When MoWCrO$_9$ (space group P2/m) is calculated with GGA-PBE, the E$_{form}$ is -1.7 eV atom⁻¹.
When V2Si3Ge (space group Amm2) is calculated with GGA-PBEsol, the E$_{form}$ is -0.4 eV atom⁻¹.
When GaAl2N3 (space group P63mc) is calculated with LDA (remark: doubtful: it includes the strain energy of another functional's geometry), the E$_{form}$ is -1.4 eV atom⁻¹.
We ran revPBE on TiWGe2Si2 (space group C2) (remark: doubtful: it includes the strain energy of another functional's geometry) and found that its E$_{form}$ is -0.2 eV atom⁻¹.